Computed values

At the r2SCAN level, NiMoB [Pnma] shows an interband ε2 (3 eV) of 21 and an interband ε2 (5 eV) of 14.

According to r2SCAN, AlCoTi [P6₃/mmc] has an electrons per atom (filled shells, Ti 3d) of 3.0, a band centre from the Fermi level (filled shells, Ti 3d) of -2.04 eV, an electrons per atom (filled shells, Co 3d) of 7.8, a band centre from the Fermi level (filled shells, Co 3d) of -2.37 eV, an electrons per atom (filled shells, Al 3p) of 2.6 and a band centre from the Fermi level (filled shells, Al 3p) of -3.41 eV.

According to r2SCAN, SnAgYS₃ [Pnma] has an electron density of states mass of 1.0 m_e, an effective density of conduction states at 300 K of 2.7e+19 per cm³, a distance to the next conduction band of 0.10 eV, a hole mass of 1.1 m_e, a hole density of states mass of 1.6 m_e and an effective density of valence states at 300 K of 5.1e+19 per cm³.

According to r2SCAN, ReGd₂O₅ [P4/n] has a largest spin moment within a sphere of 6.85 μB and a best other order less best altermagnet of -0.3 meV per magnetic atom.

According to r2SCAN, Rh₅Sr₆O₁₅ [R32] has a largest spin moment within a sphere of 0.49 μB.

According to r2SCAN+rVV10, TiAg₂Cs₂Te₄ [C222] has an electron mass (along a) of 0.71 m_e, an electron mass (along b) of 0.97 m_e and an electron mass (along c) of 1.1 m_e.

At the r2SCAN+rVV10 level, La₆SbAs₂S₃ [C2/m] shows a states at the Fermi level of 0.39 per eV per atom.

According to r2SCAN+rVV10, C4H8N2O [P21/c] has an elastic constant (C46) of -5.8 GPa.